compound  space group  case  functional  remark  solution energy referenced to the solute's elemental chemical potential [eV]
Ga4Mn  Im-3m  dilute Cr solute  r²SCAN  it replaces Mn; with a chemical potential of -0.7 eV for the replaced atom  -0.50
tetragonal Fe2B  I4/mcm  dilute O solute on B's site  r²SCAN  with a chemical potential of -0.73 eV for the replaced atom  0.11
HfPdSb  Pnma  dilute La solute  r²SCAN  it replaces Hf; with a chemical potential of -0.6 eV for the replaced atom  -1.63
molybdenum phosphide  P-6m2  dilute V solute  r²SCAN  it replaces Mo; with a chemical potential of -1.16 eV for the replaced atom  -1.50